First-principles data

When the CdCs2GeTe4(112) surface (C2/c) is calculated with r2SCAN+rVV10 (remark: perhaps lowered by a distortion), the surface energy σ is 0.30 J m-2.
We ran r2SCAN+rVV10 on Cs2SnTe3 (P21/c) and found that its compression modulus is 11 GPa.